First-principles data

Crystal; Space group; System; Method; Result
tetragonal ordered Cd0.2Mg0.8S0.8Se0.2; I-4m2, no. 119; (110)-plane biaxial strain: -4.5%, cell clamped out of plane; PBEsol+D3; "energy relative to the unstrained structure 40.65 meV atom⁻¹; average in-plane normal stress (+ tensile, − compressive) -6.753 GPa"
Ga4In2PSb5; P3m1; +2.4% biaxial strain in the (11-20) plane; r2SCAN; "energy relative to the unstrained structure 10.88 meV atom⁻¹; average in-plane normal stress (+ tensile, − compressive) 2.440 GPa"
Mg2CdZnO4; P-4m2; +2% biaxial strain in the (001) plane; SCAN; "energy relative to the unstrained structure 3.095 meV atom⁻¹; average in-plane normal stress (+ tensile, − compressive) 1.745 GPa"
NbW; Fd-3m; -2% uniaxial strain along [001]; PET-OMat-S (machine-learned potential); "energy relative to the unstrained structure 4.840 meV atom⁻¹; σ (uniaxial, tension positive) -4.618 GPa"